First-principles data

Compound, Case, Theory, Remark, log10 of the reaction rate per bond in 1/s from the Eyring equation at 80 °C with 1 M etchant
Ge-Ge bond cleavage in Ge(OH)3-GeH3 (a cluster model of germanium) by NH2O⁻ in aqueous solution, "3 further explicit waters, etchant at 1 mol/L, associative path", PBE0-D3(BJ)/SMD//B3LYP-D4, this method missed its lab check; the change with temperature is unreliable; ωB97M-V's barriers for Ge and SiGe are far above those from measured etch rates, 0.0
aqueous cleavage of the Si-B bond of Si(OH)3-BH3⁻ (a cluster model of boron-doped silicon) by F⁻, "3 further explicit waters, etchant at 1 mol/L, dissociative path", ωB97M-V/C-PCM//B3LYP-D4, this method missed its lab check; the change with temperature is unreliable; continuum solvation is poor at so high a charge, -11.7